First-principles data

Ag2 Ge1 Pb1 S4 (space group Pmn2_1, no. 31)
functional: r2SCAN meta-GGA
density: 5.35 g/cm³
energy above competing phases: 12 meV/atom
cohesive energy: 3.42 eV/atom

Hf6 Lu1 Sc2 (space group R3m, no. 160)
functional: r2SCAN meta-GGA
density: 10.50 g/cm³
energy above competing phases: 39 meV/atom
cohesive energy: 5.58 eV/atom
states at Fermi level: 0.90 per eV per atom

BeTiN2 (space group Pna21)
functional: DFT (PBE)
density: 3.61 g/cm³
energy above competing phases: 101 meV/atom
cohesive energy: 6.09 eV/atom

H3Br4O2Cl (space group P1)
functional: optB86b-vdW
density: 2.85 g/cm³
energy above competing phases: 76 meV/atom